DFT results

In3W4Se11 (No. 150) (carriers: holes) was studied in HSE06, where its hole mass in HSE06, in the lightest direction equals 0.46 mₑ, its hole mass in HSE06, in the heaviest direction equals 2.23 mₑ, its assured density-of-states mass of the holes in HSE06 equals 0.77 mₑ, its complexity factor of the holes in HSE06 equals 2.9, its assured complexity factor of the holes in HSE06 equals 0.9 and its least vertical distance from the holes' band to the next, near its edge, in HSE06 equals 0.36 eV. Within HSE06, Ga3AlN4 (No. 63) (carriers: holes) is found to have a hole mass in HSE06, in the lightest direction of 0.63 mₑ, a hole mass in HSE06, in the heaviest direction of 2.35 mₑ, an assured density-of-states mass of the holes in HSE06 of 2.33 mₑ, a complexity factor of the holes in HSE06 of 3.4, an assured complexity factor of the holes in HSE06 of 3.4 and a least vertical distance from the holes' band to the next, near its edge, in HSE06 of 0.01 eV. Mg3In2AlP3Se2S (No. 31) (carriers: holes) was studied in HSE06, where its hole mass in HSE06, in the lightest direction equals 0.19 mₑ, its hole mass in HSE06, in the heaviest direction equals 20.64 mₑ, its assured density-of-states mass of the holes in HSE06 equals 1.14 mₑ, its complexity factor of the holes in HSE06 equals 4.3, its assured complexity factor of the holes in HSE06 equals 3.7 and its least vertical distance from the holes' band to the next, near its edge, in HSE06 equals 0.20 eV. BaIn2Te4 (No. 66) (carriers: holes) was studied in HSE06, where its hole mass in HSE06, in the lightest direction equals 0.22 mₑ, its hole mass in HSE06, in the heaviest direction equals 1.48 mₑ, its assured density-of-states mass of the holes in HSE06 equals 0.52 mₑ, its complexity factor of the holes in HSE06 equals 1.3, its assured complexity factor of the holes in HSE06 equals 1.3 and its least vertical distance from the holes' band to the next, near its edge, in HSE06 equals 0.16 eV. Within HSE06, Ca3Ge4S7 (R3) (carriers: holes) is found to have a hole mass in HSE06, in the lightest direction of 0.75 mₑ, a hole mass in HSE06, in the heaviest direction of 0.96 mₑ, an assured density-of-states mass of the holes in HSE06 of 1.22 mₑ, a complexity factor of the holes in HSE06 of 2.0, an assured complexity factor of the holes in HSE06 of 1.8 and a least vertical distance from the holes' band to the next, near its edge, in HSE06 of 0.39 eV. Be2SeS (P63mc) was studied in HSE06, where its hole mass in HSE06, in the lightest direction equals 0.38 mₑ, its hole mass in HSE06, in the heaviest direction equals 1.58 mₑ, its least vertical distance from the holes' band to the next, near its edge, in HSE06 equals 0.13 eV and its assured density-of-states mass of the holes in HSE06 equals 0.55 mₑ. Cu2Ga2Si3P4S4 (No. 81) (carriers: holes) was studied in HSE06, where its hole mass in HSE06, in the lightest direction equals 0.56 mₑ, its hole mass in HSE06, in the heaviest direction equals 0.99 mₑ, its assured density-of-states mass of the holes in HSE06 equals 1.52 mₑ, its complexity factor of the holes in HSE06 equals 3.6, its assured complexity factor of the holes in HSE06 equals 3.6 and its least vertical distance from the holes' band to the next, near its edge, in HSE06 equals 0.01 eV. Mg4InPTe4 (P21) (carriers: holes) was studied in HSE06, where its hole mass in HSE06, in the lightest direction equals 0.81 mₑ, its hole mass in HSE06, in the heaviest direction equals 0.92 mₑ, its assured density-of-states mass of the holes in HSE06 equals 0.99 mₑ, its complexity factor of the holes in HSE06 equals 1.2, its assured complexity factor of the holes in HSE06 equals 1.2 and its least vertical distance from the holes' band to the next, near its edge, in HSE06 equals 0.02 eV.